Simulation summary

1. AlSb, Cu interstitial (Cu_i), in the q = +1 charge state: GGA-PBEsol (remark: its small supercell probably lowers the symmetry; rough, as an atom is too loosely held to be harmonic) stretching force constant between Cu and Al (the 3 nearest Al) 1.6 eV/Å², stretching force constant between Cu and Sb (the 3 nearest Sb) 3.0 eV/Å²